[r²SCAN] LaAgAl2 (R-3m, No. 166): elastic tensor component C11 = 123 GPa, elastic tensor component C12 = 53.8 GPa, elastic tensor component C13 = 51.6 GPa, elastic tensor component C33 = 140 GPa, elastic tensor component C44 = 38.4 GPa, elastic tensor component C14 = -11.3 GPa
[r²SCAN] ScZr3Sn (P-1): elastic tensor component C24 = 3.1 GPa, elastic tensor component C25 = 7.0 GPa, elastic tensor component C26 = 4.9 GPa, elastic tensor component C34 = -7.3 GPa, elastic tensor component C35 = 1.3 GPa, elastic tensor component C36 = -5.0 GPa
[r²SCAN] MgNiPtZn (I-4m2, No. 119): elastic tensor component C11 = 203 GPa, elastic tensor component C12 = 107 GPa, elastic tensor component C13 = 136 GPa, elastic tensor component C33 = 166 GPa, elastic tensor component C44 = 91.7 GPa, elastic tensor component C66 = 81.5 GPa
[r²SCAN] LaYNiPt (Amm2, No. 38): elastic tensor component C11 = 108 GPa, elastic tensor component C12 = 71.5 GPa, elastic tensor component C13 = 78.3 GPa, elastic tensor component C22 = 105 GPa, elastic tensor component C23 = 59.6 GPa, elastic tensor component C33 = 113 GPa
[r2SCAN+rVV10] C13H16Ru (P-1): elastic tensor component C44 = 5.2 GPa, elastic tensor component C55 = 6.4 GPa, elastic tensor component C66 = 7.5 GPa, elastic tensor component C14 = -0.6 GPa, elastic tensor component C15 = -1.7 GPa, elastic tensor component C16 = 3.4 GPa
[r2SCAN+rVV10] Ba2ZnSbTe5 (Cmc2_1, No. 36): elastic tensor component C11 = 73.4 GPa, elastic tensor component C12 = 19.9 GPa, elastic tensor component C13 = 34.9 GPa, elastic tensor component C22 = 38.6 GPa, elastic tensor component C23 = 18.3 GPa, elastic tensor component C33 = 50.7 GPa
[r²SCAN] Ba3Rh(BO3)3 (R-3): elastic tensor component C15 = 11.3 GPa
[r²SCAN] Mo6GaGe (Pm-3, No. 200): elastic tensor component C11 = 465 GPa, elastic tensor component C12 = 140 GPa, elastic tensor component C44 = 113 GPa
[r²SCAN] NiPdSb (P4/nmm, No. 129) (remark: elastically unstable): elastic tensor component C11 = 164 GPa, elastic tensor component C12 = 111 GPa, elastic tensor component C13 = 115 GPa, elastic tensor component C33 = 222 GPa, elastic tensor component C44 = -31.8 GPa, elastic tensor component C66 = 34.0 GPa
[r²SCAN] Ca2PbSi3O9 (P-1, No. 2): elastic tensor component C11 = 142 GPa, elastic tensor component C12 = 45.2 GPa, elastic tensor component C13 = 36.3 GPa, elastic tensor component C22 = 135 GPa, elastic tensor component C23 = 30.7 GPa, elastic tensor component C33 = 147 GPa
[r²SCAN] NaLaGa4S8 (Fddd, No. 70): elastic tensor component C44 = 17.5 GPa, elastic tensor component C55 = 22.0 GPa, elastic tensor component C66 = 30.6 GPa
[r²SCAN] YPd9Sn2 (P4/mmm, No. 123): elastic tensor component C11 = 215 GPa, elastic tensor component C12 = 123 GPa, elastic tensor component C13 = 128 GPa, elastic tensor component C33 = 214 GPa, elastic tensor component C44 = 76.8 GPa, elastic tensor component C66 = 70.5 GPa